Calculated properties

At the HSE06 level, the Hf–vacancy complex (Hf_Si–v_O) in alpha-quartz silica (space group P3221, no. 154) (charge +1, spin 1/2, about C1 symmetry, nucleus: O with 1 Si at 1.62 Å and 1 Hf at 1.88 Å, 4.02 Å from the atom with the most spin) (remark: this charge is never the stable one) shows an isotropic ¹⁷O HFCC of -3.44 MHz, a ¹⁷O anisotropic hfi parameter (A∥ − a)/2 of -0.49 MHz, a quadrupolar coupling constant χ of oxygen-17 of -3.17 MHz, a η_EFG of 0.36, a site spin magnetisation (Voronoi-cell integration) of 0.002 electrons and a site-projected net spin of p character (PAW sphere) of -0.002 electrons.